Computed values

At the harmonic transition-state theory on optB88-vdW//rev-vdW-DF2 level, the reaction Co(Me-amd)2* → Co(CH3NC(CH3)NCH2)(Me-amd)* + H* on Co/Si-terminated CoSi2(110) (Me-amd: N,N'-dimethylacetamidinate) (remark: the same calculation in rev-vdW-DF2 missed its lab check on barriers) shows a log10 of the forward rate constant in s⁻¹ (200 °C) of 1.9, a log10 of the forward rate constant in s⁻¹ (300 °C) of 3.9, a log10 of the forward rate constant in s⁻¹ (400 °C) of 5.3, a log10 of the backward rate constant in s⁻¹ (300 °C, per site at unit coverages) of 0.2 and a log10 of the reaction probability per collision from the gas (300 °C) of 0.0.

At the r2SCAN+rVV10 on r2SCAN geometries level, the recoil ejection of HfF from the surface of bare a-HfO2 modified by 2:1 F-for-O replacement (2.5/nm²) (HfF kicked collectively along the outward normal, 2 Hf–O + 2 Hf–F bonds to the surface, Hf depth 1.83 Å below the top atom, cell area 1.19 nm², 0 K) (remark: not checked against measurements; a learned potential made the glass) shows a frozen-atom removal energy (to take neutral HfF far away with every atom frozen) of 19.78 eV.

According to r2SCAN+rVV10//rev-vdW-DF2, adsorbed CF2C(O)CC(CF3)O → adsorbed CF2C(O)CC(CF2)O + adsorbed F on η2-CuAl(001) with Al/Cu termination, lattice axes labelled so that b < c < a (remark: not checked against measurements) has a reaction energy (each species adsorbed separately) of -1.12 eV.

According to HSE06 at r2SCAN's lattice, a complex of Si-site vanadium and Si-site Mg in 4H-CSi in P63mc, #186 (4H polytype, charge -2, C1 symmetry, local vibrational mode: the 2nd highest of 4, mostly of atoms other than the defect's Mg, in a phonon gap) (remark: its lab check passed, but had no case like this) has a harmonic wavenumber of 703 cm-1.

At the DFT (PBEsol) level, fluorine atoms randomly occupying tungsten lattice sites in cubic W in Im-3m, #229 (defect-to-lattice-site ratio 6.0:100) (remark: many defects may have changed form on relaxing) shows a root-mean-square displacement of the atoms from their lattice sites of 0.27 Å and a largest principal strain against the perfect crystal at equal volume (in any cell, uncertain by up to 2 points) of 0.1 %.

According to r2SCAN meta-GGA, Mg on Zn's site next to Si on Zn's site in wurtzite ZnO in P63mc (charge +2, Cs symmetry, local vibrational mode: the 3rd highest of 9 found about its light atoms) (remark: its lab check passed, but had no case like this; further local modes may be missing) has a harmonic wavenumber of 825 cm-1, a harmonic wavenumber (³⁰Si in place of ²⁸Si at the defect's Si) of 813 cm-1 and a harmonic wavenumber (¹⁸O in place of ¹⁶O at an O 1.67 Å from the defect's Si) of 812 cm-1.

According to optB88-vdW//rev-vdW-DF2, the reaction of HfF4(g) with 3 SiCl4(g) and 6 H2(g) to give HfSi(s), 2 SiF2(g) and 12 HCl(g) (remark: this method missed its lab check, putting depositions too far uphill) has an electronic reaction energy of 12.45 eV, a reaction free energy with each gas at 1 bar (200 °C) of 9.16 eV, a reaction free energy with each gas at 1 bar (300 °C) of 8.49 eV and a reaction free energy with each gas at 1 bar (400 °C) of 7.82 eV.

According to rev-vdW-DF2, an ordered monolayer of the carboxylic acid C5H10O2 (R-COOH → RCOO* + ½ H2, R = butyl) on adsorbate-free RuAl(110) (3.19 molecules per square nanometre, with 2 in the computational cell) (remark: this kind of calculation missed its lab check; r2SCAN+rVV10's magnetism here may be an artefact; such tilts were far too large) has a mean tilt of the tails from the surface normal of 76 degrees.

According to HSE06//r2SCAN+rVV10, α-cristobalite SiO2(101) bearing 4.9 single silanols per nm², after substitution of 1.2 OH per nm² by Cl (periodic surface cell, 1.63 nm² in area) has a shift of the vacuum level from the unmodified surface (against the potential deep in the slab) of 0.17 eV.

At the HSE06 hybrid DFT level, Hf-site Zn in zircon-type HfO4Si (M_tot = 1 μ_B at q = -1, M_tot = 0 μ_B at q = -2) (remark: one charge is never the lowest (negative U)) shows a mass-weighted displacement ΔQ between the charge states (-1/-2) of 2.85 amu^½ Å and a largest displacement of an atom between the charge states (-1/-2) of 0.19 Å.

According to ωB97M-V/SMD//B3LYP-D4, the first intermediate in the aqueous oxidation of the Si-Si bond of Si(SiH3)(OH)2-SiH3 (a cluster model of silicon) by H2O2 (2 further explicit waters, etchant at 1 mol/L, multistep oxidation; at this point: adduct) has a Si-Si Wiberg bond order (bond to the leaving group) of 0.90, an intrinsic atomic orbital charge on the central Si of 1.11 e and an intrinsic atomic orbital charge on the leaving Si of 0.29 e.

According to r2SCAN with a full core hole, an O atom (of a hydroxyl; neighbours Zn at 2.06 Å (which has 4 O), In at 2.16 Å (5 O), In at 2.30 Å (6 O); H at 1.019 Å; 1.02 Å from the defect) at interstitial H (charge +1; as a hydroxyl; nearest metals Zn at 2.3 Å, Zn at 2.4 Å, In at 2.6 Å, In at 2.8 Å and In at 2.9 Å) in amorphous In-Zn-O with In:Zn = 1:3 (broadening of 1 eV, energy axis shifted so the ZnO peak matches experiment) (remark: such values missed their lab check; a learned potential made the glass) has an onset of the O K-edge absorption (where the cross-section reaches 0.25 Mb) of 533.17 eV, a centroid of the O K-edge absorption (over 528 to 548 eV) of 539.32 eV, a peak energy of the O K-edge absorption (1st of 2 peaks) of 536.4 eV and a peak energy of the O K-edge absorption (2nd of 2 peaks) of 539.5 eV.